DFT results

When rhenium interfacial diffusion at the coincidence-lattice interface of Rh(111) against Al-terminated Al2O3(0001) in its α phase (3:1 surface unit cells, twist angle 30°, in-plane strain in Al2O3 of -2.2% and -2.2%) is calculated with r²SCAN (remark: this method missed its lab check; an idealized interface; the cell's two interfaces act on each other across the thin layer), the vacancy-mediated migration barrier of substitutional Re on Rh sites along [-101], as an Re–vacancy pair is 3.13 eV and the vacancy-mediated migration barrier of substitutional Re on Rh sites along [1-21], as an Re–vacancy pair is 3.13 eV.